Calculated properties

1. indium(III) nitride (space group P6<sub>3</sub>mc), γ-line for a rigid shift of 1/3[-12-10] on the (10-10) plane, interplanar spacing at the slip plane 2.01 Å, 3% compressive strain normal to the slip plane, work against the constant normal stress included: HSE06 on r2SCAN geometries (remark: not checked against measurements; the cell has little or no gap) unstable stacking fault energy (relaxed only along the normal) 1726 mJ/m²